Calculated properties

Q: What does HSEsol give for the (001) surface of BeP2 (space group P21/c) (10.3 Å film)?
A: The E_vac − E_CBM is 4.78 eV.

Task: estimate the HSE06 hybrid DFT result for the (100) surface of Mg2CdZn2Se5 (space group I-4m2) (4.1 Å film).
Answer: E_vac − E_CBM 3.22 eV

Task: estimate the r2SCAN+D3(BJ) result for a 2D form of LaHCl₂ (space group R3m) (3-layer) (remark: doubtful).
Answer: E_vac − E_CBM 3.28 eV

Task: estimate the HSE06+D3 result for a sheet of NiO2 (space group R-3m) (4 layers).
Answer: E_vac − E_CBM 6.86 eV

Task: estimate the r2SCAN+SOC result for a (112̄0) slab of Cs₄BeP₂ (space group R3̄m) (t_film = 6.0 Å).
Answer: E_vac − E_CBM 0.76 eV

Q: What does MVS give for a 2D form of NbS₂Br₂ (space group C2/m) (2-layer)?
A: The E_vac − E_CBM is 4.09 eV.

Q: What does HSE06 hybrid DFT give for a (100) slab of CsCu₂Cl₂I (space group P2₁/m) (t_film = 14.1 Å)?
A: The E_vac − E_CBM is 1.93 eV.

Task: estimate the r2SCAN meta-GGA result for a (110) slab of GaAlSb₂ (space group I4̄2d) (t_film = 8.7 Å).
Answer: E_vac − E_CBM 3.99 eV

Task: estimate the PBEsol+D3 result for a (100) slab of matlockite-type BaFI (t_film = 6.9 Å).
Answer: E_vac − E_CBM 0.78 eV

Q: What does HLE16 give for a (110) slab of Al₂PAs (space group I4̄2d) (t_film = 9.8 Å)?
A: The E_vac − E_CBM is 5.08 eV.

Task: estimate the HISS result for a (100) slab of Ag₂S₃ (space group Fdd2) (t_film = 12.0 Å).
Answer: E_vac − E_CBM 4.08 eV

Q: What does r2SCAN meta-GGA give for the (100) surface of CdHg2S3 (space group Cmc21) (12.4 Å film)?
A: The E_vac − E_CBM is 4.04 eV.

Task: estimate the r2SCAN-L result for a 2D form of HfZrSnSe₆ (space group R3) (2-layer).
Answer: E_vac − E_CBM 5.55 eV

Q: What does HISS+SOC give for a (001) slab of CuPbAsO₄ (space group P1̄) (t_film = 15.0 Å)?
A: The E_vac − E_CBM is 4.68 eV.

Task: estimate the r2SCAN meta-GGA result for a (112̄0) slab of CdZn₂S₂Se (space group R3m) (t_film = 9.8 Å).
Answer: E_vac − E_CBM 3.76 eV

Task: estimate the GGA-PBEsol result for a (010) slab of ScNbO₄ (space group C2/c) (t_film = 5.2 Å) (remark: doubtful: the cells may differ in a second way, such as a distortion that only some of them made, so their differences needn't come from the stated change).
Answer: E_vac − E_CBM 3.01 eV

Task: estimate the DFT-LDA result for a (100) slab of LaSeCl (space group Pnma) (t_film = 15.0 Å).
Answer: E_vac − E_CBM 4.91 eV

Task: estimate the HISS+SOC result for a 2D form of Al₂Te₅ (space group C2/m) (2-layer).
Answer: E_vac − E_CBM 3.59 eV

Task: estimate the HISS result for a thin (010)-oriented layer of Tl₄InI₅ (approx. thickness 10 Å, Au instead of the outermost In).
Answer: E_vac − E_CBM 3.41 eV

Task: estimate the SCAN+rVV10 result for a (110) slab of SrPdTe (space group I4₁md) (t_film = 14.1 Å).
Answer: E_vac − E_CBM 3.19 eV

Q: What does r2SCAN meta-GGA give for a (112̄0) slab of Li₄ZnN₂ (space group R3̄m) (t_film = 7.2 Å)?
A: The E_vac − E_CBM is 2.28 eV.

Task: estimate the PBEsol+D3(BJ) result for a (110) slab of SrCaGe (space group F4̄3m) (t_film = 13.0 Å).
Answer: E_vac − E_CBM 2.27 eV

Task: estimate the HSEsol result for a (010) slab of Ge₂Si₅C (space group Cm) (t_film = 3.7 Å).
Answer: E_vac − E_CBM 4.47 eV

Q: What does r2SCAN+D3(BJ)-ATM give for the (110) surface of CaSnO3 (space group Cmcm) (6.0 Å film)?
A: The E_vac − E_CBM is 3.09 eV.